{"formula": "Cl substituting for Al at the Σ11 (113)[1-10] symmetric tilt grain boundary in L12 Al3Sc", "case": "one solute atom per 1.11 nm²", "xc": "RPBE", "remark": "not checked against measurements", "Rice-Wang change in the work of separation per solute atom (negative if embrittling) (solute left where the cleavage finds it) [eV]": -2.24}
{"formula": "otherwise clean Si(001)-2×1, with its top three layers of Ge", "case": "reaction H* + H* → H2(g) (recombinative desorption) at neighbouring atoms of two dimers in one row (Ge-H and Ge-H), 2.36 nm² cell", "xc": "r²SCAN+rVV10", "remark": "this method missed its lab check on barriers; a state with two lone dangling bonds may have a lower, spin-polarized form", "activation barrier [eV]": 1.86, "reverse barrier (from the adsorbed products) [eV]": 0.70}
{"formula": "8-formula-unit CaTiO3 perovskite supercell with 4 Zr substituted for Ti", "case": "one quasi-random cell, stress-free, space group P1, pseudocubic axes a ≤ b ≤ c", "xc": "r²SCAN+rVV10", "remark": "not checked against measurements; the cell is polar, so this may be a frozen ferroelectric's response; includes local shifts around the defects", "ionic polarization from formal charges [μC/cm²]": 8.3}
{"formula": "gaseous Ir(dmae)", "case": "name: (2-dimethylaminoethoxo)iridium", "xc": "binary-encounter-Bethe (BEB) theory on Hartree-Fock orbitals with an ωB97M-V threshold", "remark": "not checked against measurements; Hartree-Fock's electronic state may differ from DFT's", "electron-impact ionization rate coefficient (Maxwellian electrons, kT = 2 eV) [m³/s]": 2.1e-15, "electron-impact ionization rate coefficient (Maxwellian electrons, kT = 3 eV) [m³/s]": 9.6e-15, "electron-impact ionization rate coefficient (Maxwellian electrons, kT = 5 eV) [m³/s]": 4.2e-14, "electron-impact ionization rate coefficient (Maxwellian electrons, kT = 10 eV) [m³/s]": 1.7e-13}
{"formula": "bare Mo(110)", "case": "reaction MoOCl4 → MoOCl3* + Cl* at a full inhibitor layer of acetic acid (bound by AcOH → C2H3O* + O* + ½ H2; 3.9 per nm²), 1.54 nm² cell, gas at 10 Pa", "xc": "transition-state theory on rev-vdW-DF2//r²SCAN+rVV10", "remark": "not checked against measurements; from a constrained structure, not a true saddle; other bonds change too; with estimated vibrations", "log10 of the reverse rate constant in s⁻¹ (400 °C)": 2.8}
{"formula": "Zn substituting for Ni at the Σ5 (310)[001] symmetric tilt grain boundary in CsCl-type NiAl", "case": "1.29 solute atoms per nm²", "xc": "PBEsol + Landauer transport", "remark": "the same calculation in r2SCAN missed its lab check on pure metals' clean boundaries; may not be converged", "specific resistance added to the clean boundary's [fΩ m²]": 0.018, "specific resistance [fΩ m²]": 0.574, "mean electron reflection probability [%]": 36.6, "Landauer conductance per area [×10¹⁵ S/m²]": 0.6381}
{"formula": "4H-CSi", "case": "Be substituting for C (Be_{C}), on the quasi-cubic site of C, net spin 1 μB at charge -1 and 0 μB at charge -2", "xc": "HSE06 + one-dimensional multiphonon theory", "remark": "the same atoms are lower as another defect; from an extrapolated curve; other routes probably dominate; such values missed their lab check badly, and real capture can be far faster", "direct multiphonon capture cross-section at 300 K (hole capture at charge -2) [cm²]": 1.8e-23, "direct multiphonon capture cross-section at 150 K (hole capture at charge -2) [cm²]": 1.1e-23, "direct multiphonon capture cross-section at 450 K (hole capture at charge -2) [cm²]": 7e-23, "direct multiphonon capture coefficient at 300 K (hole capture at charge -2) [cm³/s]": 1.6e-16, "activation energy of the capture cross-section near 300 K (hole capture at charge -2) [eV]": 0.06}
{"formula": "boron-doped wurtzite Ga0.75Sc0.25N (2.08% of cation sites)", "case": "stress-free, one quasi-random Ga35Sc12BN48 cell, lowest unconstrained path found for polarization reversal in 48 formula units", "xc": "r²SCAN+rVV10", "volume per cation site (at the transition state) [Å³]": 24.15, "c/a ratio (at the transition state)": 1.591, "calculated band gap (at the transition state) [eV]": 2.51}